DFT results

## Na2SeO4 (Fddd), on the lattice of Na2SO4
GGA-PBE results
average nearest-neighbor distance: 1.844 Å
mean bond length between the Se site and its 4 nearest neighbours: 1.668 Å

## Er$_{4}$Eu$_{2}$Al$_{2}$Si$_{7}$ (C2/m, No. 12)
PBE+U results
length of lattice vector a: 10.55 Å
b-axis length: 4.072 Å
length of lattice vector c: 14.53 Å
cell angle beta (conventional cell): 94.80 degrees

## HfGeSi2O8 (I-4m2)
GGA-PBE results
remark: doubtful: it includes the strain energy of another functional's geometry
ΔH$_{f}$: -2.42 eV atom⁻¹

## cubic argentous oxide (Pn$\bar{3}$m, No. 224), biaxially strained by -1.5% in the (001) plane
PBE+D3(BJ) results
theoretical band gap E$_{g}$: 0.00 eV
expt.: unstrained Ag2O (Pn-3m): band gap 1.2 eV

## InGaNAs (P3m1, No. 156), ε_[0001] = +3%, uniaxial
PBE+D3(BJ) results
atomic volume: 19.6 A^3/atom

## ilmenite-type magnesium metastannate (R$\bar{3}$, No. 148), biaxially strained by -0.5% in the (0001) plane
GGA-PBEsol results
perpendicular strain ε$_{⊥}$ along the (0001) normal: 0.368 %

## Y$_{2}$SnTiO$_{6}$ (R32, No. 155)
PW91 results
conduction-band effective mass: 4.29 mₑ

## Pt$_{2}$NI (P$\bar{4}$m2, No. 115)
GGA-PBEsol results
electronic density of states near the Fermi level (within about 0.2 eV): 0.451 states/eV per atom
⟨v$_{F}$⟩: 2.634 10⁵ m/s
C11: 139.6 GPa
C12: 81.12 GPa
C13: 132.2 GPa
C33: 218.9 GPa

## YGa3InN5 (Imm2)
r²SCAN results
volumetric mass density: 7.168 g/cc
average nearest-neighbor distance: 2.144 Å
length of lattice vector a: 3.113 Å
b-axis length: 4.598 Å
length of lattice vector c: 15.63 Å
mean bond length between the Ga site and its 6 nearest neighbours: 2.183 Å

## Sc2H3P3O9 (P63/m), +1.5% biaxial strain in the (0001) plane, other dimensions held
HSE results
theoretical E$_{g}$ (direct): 6.652 eV

## ordered Nb$_{0.75}$Ta$_{0.25}$O$_{2}$ (C222, No. 21), biaxially strained by -1% in the (100) plane
PET-OMat-S (machine-learned potential) results
atomic volume: 12.3 A^3/atom

## Mg$_{3}$CO (Cmme, No. 67), at 8 GPa
GGA-PBE results
maximum first-shell O–neighbour separation r$_{max}$: 2.296 Å
volume change: -8.708 %

## Ga$_{6}$SbPS$_{4}$ (C2/m, No. 12)
PET-MAD-S 1.6 (machine-learned potential) results
remark: without LO-TO splitting
highest-frequency Γ mode without LO–TO splitting: 260 cm⁻¹

## ordered Cd$_{0.25}$Zn$_{0.75}$Te (P3m1, No. 156), ε_[0001] = +1.5%, uniaxial
GGA-PBE results
length of lattice vector a: 4.406 Å
length of lattice vector c: 14.83 Å
volumetric mass density: 5.454 g/cc
average nearest-neighbor distance: 2.709 Å
shortest Cd–neighbor distance in the first coordination shell: 2.804 Å
maximum first-shell Cd–neighbour separation r$_{max}$: 2.861 Å

## W$_{2}$Mn$_{3}$Si (P6$_{3}$/mmc, No. 194), ε_[0001] = -1.2%, uniaxial
MACE-MPA-0 (machine-learned potential) results
energy relative to the unstrained structure: 1.459 meV atom⁻¹
stress along the uniaxial loading direction (positive for tension): -3.141 GPa

## CsCl-type LiAg (Pm$\bar{3}$m, No. 221)
LDA results
Hill-averaged Poisson ratio: 0.371

## Al$_{3}$B$_{5}$N$_{8}$ (P3m1, No. 156)
r²SCAN+D3(BJ)-ATM+SOC results
electronic density of states near the Fermi level (within about 0.4 eV): 0.155 states/eV per atom

## C54 titanium disilicide (Fddd, No. 70), biaxially strained by -1.6% in the (010) plane
GGA-PBE results
N(E$_{F}$): 0.374 states/eV per atom
energy relative to the unstrained structure: 10.64 meV atom⁻¹
mean in-plane normal stress in the tension-positive convention: -7.601 GPa

## Ti$_{4}$MoN$_{5}$ (R$\bar{3}$m, No. 166), biaxially strained by -1% in the (0001) plane
GGA-PBE results
atomic volume: 9.6 A^3/atom

## Hf2Zr3TiN6 (P3m1), -1.2% biaxial strain in the (0001) plane
GGA-PBEsol results
theoretical band gap E$_{g}$: 0.00 eV

## TiZr$_{2}$S$_{6}$, sheet, uniaxial strain ε$_{yy}$ = +2.4%, y in-plane and ⊥ shortest lattice vector
GGA-PBE results
IP: 6.18 eV

## InScO$_{3}$ (R$\bar{3}$, No. 148)
HSEsol results
theoretical band gap E$_{g}$: 4.77 eV

## Co$_{2}$FeCd (Fm$\bar{3}$m, No. 225), in the unit cell of Co$_{2}$FeAl
LDA (VWN) results
theoretical band gap E$_{g}$: 0.00 eV

## W3MoS7Se (P3m1)
SevenNet-0 (machine-learned potential) results
remark: doubtful: it includes the strain energy of another functional's geometry
ΔH$_{f}$: -0.85 eV atom⁻¹